DFT results

The (111) surface of double perovskite Ba2MnMoO6 (space group Fm-3m) (ending in half a plane of Mn over BaO3) was studied in r2SCAN+U, where its theoretical gap at face equals 1.25 eV.
Within HSE06, a Be-on-Ga substitution neighboring a vacant In site ($\mathrm{Be_{Ga}}$–$\mathrm{Va_{In}}$) in CuAu-I ordered In$_{0.5}$Ga$_{0.5}$As (alloy with ordered site occupancy) (remark: Be_Ga–v_In can rearrange into a lower defect; v_In can rearrange into a lower defect) is found to have a binding energy (positive if they attract) (Be_Ga(-1) + v_In(-1) → Be_Ga–v_In(-2)) of -0.19 eV.
A randomly substituted solid solution of Ag$_{0.65}$Cu$_{0.35}$InTe$_2$ (space group I$\bar{4}$2d, #122) was studied in HSE06, where its theoretical band gap with spin-orbit coupling equals 0.81 eV and its theoretical gap bowing equals 0.05 eV.
Within r2SCAN with HSE06 band edges, a vacant S site ($\mathrm{Va_{S}}$) in ordered AgTe$_{0.5}$S$_{1.5}$ (space group Cc, #9) (Wyckoff position 4a (0.26, 0.46, 0.68)) (remark: further charges may be stable) is found to have a zero phonon line (electron capture at charge +2) of 1.62 eV, a relaxation energy (electron capture at charge +2) of 0.20 eV, a mean phonon energy (electron capture at charge +2) of 33 meV, a classical barrier to nonradiative capture (electron capture at charge +2) of 2.49 eV, an emission peak if radiative (electron capture at charge +2) of 1.41 eV and an emission width at 300 K (electron capture at charge +2) of 0.26 eV.
A Sb-on-Sn substitution ($\mathrm{Sb_{Sn}}$) in SnCaF$_6$ (space group Fm$\bar{3}$m, #225) was studied in HSE06, where its transition level above valence band (+1/0) equals 5.63 eV, its transition level below conduction band (+1/0) equals 2.46 eV, its transition level above valence band (0/-1) equals 6.15 eV and its transition level below conduction band (0/-1) equals 1.95 eV.
A vacant Cd site ($\mathrm{Va_{Cd}}$) in stannite SnCdCu$_2$S$_4$ (space group I$\bar{4}$2m, #121) (growth conditions most conducive to defect formation) was studied in r2SCAN with HSE06 band edges (remark: further charges may be stable), where its formation energy with Fermi level at valence band top (charge 0) equals 2.15 eV, its formation energy with Fermi level at valence band top (charge -1) equals 2.24 eV and its formation energy with Fermi level at valence band top (charge -2) equals 2.58 eV.
The (210) surface plane of TiLu$_2$O$_5$ (space group Pnma, #62) (terminated by 4 O, with O beneath, from the bulk band edges) was studied in r²SCAN, where its electron affinity equals 2.9 eV.
Within r²SCAN, the (100) surface plane of C15 Ni$_2$Ca (space group Fd$\bar{3}$m, #227) (terminated by half a layer of Ca, with 2 Ni beneath) is found to have a surface energy of 1.3 J/m².
A C-on-Si substitution ($\mathrm{C_{Si}}$) in alpha-Si$_3$N$_4$ (6c site at fractional coordinates (0.08, 0.51, 0), growth optimized for forming this defect) was studied in r2SCAN with HSE06 band edges, where its formation energy with Fermi level at valence band top (charge 0) equals 4.24 eV, its formation energy with Fermi level at valence band top (charge -1) equals 8.63 eV and its formation energy with Fermi level at valence band top (charge -2) equals 13.55 eV.
Within r²SCAN, the (201) surface plane of LiCa$_2$C$_3$H (space group P4/mbm, #127) (terminated by half a layer of H, with C beneath) is found to have an empty surface states below conduction bottom of 0.14 eV and a tensile surface stress averaged over directions of 0.0 N/m.
A Fe-on-Mg substitution ($\mathrm{Fe_{Mg}}$) in zincblende MgTe was studied in r2SCAN+rVV10 with HSE06 band edges, where its transition level above valence band (+1/0) equals 0.87 eV, its transition level below conduction band (+1/0) equals 2.46 eV, its transition level above valence band (0/-1) equals 2.57 eV and its transition level below conduction band (0/-1) equals 0.76 eV.
Within r2SCAN+U, the (010) surface of SrLaMnTaO6 (space group Pc) (ending in O over O and SrO) is found to have a surface energy of 1.2 J/m².